Simulation summary

Compound  Space group  Theory  Cell volume per atom [A^3/atom]
Mn2 Mo1 O6 Sc1  P1  r2SCAN meta-GGA  11.3